Simulation summary

crystal, symmetry, system, theory, density of states within about 0.2 eV of the Fermi level [states/eV per atom]
CoHfSi2 (100) surface, "Cmcm, orthorhombic", 9.3 Å slab, DFT-PBEsol, 0.565